Simulation summary

hexagonal Si$_3$N$_4$ [P6$_3$/m], in the unit cell of Ge$_3$N$_4$ by PBE → mean distance to the nearest neighbour 1.846 Å, mean distance from the Si site to its 4 nearest neighbours 1.851 Å
tetragonal NiPb$_3$P$_4$ [I$\bar{4}$2m], -2% (100) biaxial strain by MACE-MPA-0 (machine-learned potential) → volume 26 Å³/atom
orthorhombic TiCoCu$_2$ [Pmmm], -0.75% axial strain in the [100] direction by PBE → magnetic moment 0.1 μB/atom
In7P2As5 [R3m] by PET-OMat-S (machine-learned potential) → volume 29 Å³/atom
B2 FeRh, -4.5% (001) biaxial strain, out-of-plane dimension fixed by PET-OMat-S (machine-learned potential) (remark: without LO-TO splitting) → highest zone-center phonon 255 cm-1
tetragonal MgP$_2$O$_6$ [P4$_2$/mnm] by PBEsol (remark: without LO-TO splitting) → highest zone-center phonon 978 cm-1
rhombohedral KNbO3 [R3m] by LDA → electron effective mass 0.46 m_e
orthorhombic CdCuO$_2$ [Pmc2$_1$] by PBEsol → formation energy -0.7 eV/atom
cubic perovskite GeTiO$_3$ by r²SCAN+rVV10 → electron effective mass 0.29 m_e
CaMnO3 [Pm-3m], at 7.5 GPa by r²SCAN → volume 10 Å³/atom
Ba3P [P63/mcm], at 4 GPa by LDA → calculated band gap 0.0 eV
Ru by PBE (remark: doubtful) → density of states within about 0.2 eV of the Fermi level 0.775 states/eV per atom
tetragonal Ho$_2$Ti$_2$Mn$_4$Si$_7$ [I4/mmm] by PBE → volume 15 Å³/atom
W2MoO9 [P4/mmm] by WC → calculated band gap 0.0 eV
orthorhombic Ge$_2$Sn$_3$O$_{10}$ [Cmmm] by MACE-MPA-0 (machine-learned potential) → bulk modulus 186 GPa
monoclinic PtNi$_3$Si$_4$ [Pm], +1% (001) biaxial strain by PBEsol → longest distance from Ni to its first shell of neighbours 2.756 Å, strain normal to the (001) plane -0.987 %
tetragonal CaPbF$_4$ [P4/nmm] by SevenNet-0+D3(BJ) (machine-learned potential) → volume 16 Å³/atom
LiCu3O2 [R-3m] by PBEsol → elastic constant C13 83.72 GPa, elastic constant C33 112.8 GPa, elastic constant C44 9.54 GPa, Poisson's ratio (Hill average) 0.456, longitudinal speed of sound in a polycrystal 4.585 km/s, transverse speed of sound in a polycrystal 1.299 km/s
monoclinic YLaSi$_2$O$_7$ [C2] by PBE (remark: doubtful: it includes the strain energy of another functional's geometry) → formation energy -3.2 eV/atom
orthorhombic AgSe [Cccm] by LDA (remark: doubtful) → lattice constant a 4.987 Å
tetragonal Ba$_2$PbSnH$_8$ [P4mm] by PBE+D3(BJ) → calculated smallest direct gap 0.199 eV
GaBN2 [P-62m], at 1 GPa by rev-vdW-DF2 → hole mass (harmonic mean over directions) 1.157 m_e
CrFePtAu [Pmm2] by rSCAN → volume 15 Å³/atom
monoclinic TaV$_3$Si$_3$Ge [Pm] by vdW-DF-cx → volume 14 Å³/atom
orthorhombic Mn$_2$FeCo [Pmmm], +1.5% (001) biaxial strain, out-of-plane dimension fixed by LDA → mean Fermi velocity 2.135 10⁵ m/s, spin polarisation near the Fermi level 35.87 %, largest spin moment on one atom 2.221 μB, energy relative to the unstrained cell 8.164 meV/atom, mean in-plane stress, positive in tension 8.240 GPa
tetragonal La$_3$TiAl$_2$O$_9$ [P4/mmm] by PET-OMat-S (machine-learned potential) → volume 12 Å³/atom
trigonal ZrW$_5$N$_6$ [P$\bar{3}$1m] by PBEsol → density of states within about 0.4 eV of the Fermi level 0.435 states/eV per atom
tetragonal WS$_3$ [P4/ncc] by PW91 (remark: doubtful: it includes the strain energy of another functional's geometry) → formation energy -0.3 eV/atom
cubic LiAg$_2$Ge [Fm$\bar{3}$m] by SevenNet-l3i5 (machine-learned potential) → elastic constant C11 68.04 GPa, elastic constant C12 70.14 GPa, elastic constant C44 30.29 GPa
InOCl, sheet by WC → ionization potential 7.7 eV
tetragonal K$_2$TaNbO$_6$ [P4/mmm] by mBJ (remark: doubtful) → hole mass (harmonic mean over directions) 1.642 m_e
hexagonal Au$_2$AgSn [P$\bar{6}$m2], +2% (0001) biaxial strain, out-of-plane dimension fixed by LAK → calculated band gap 0.0 eV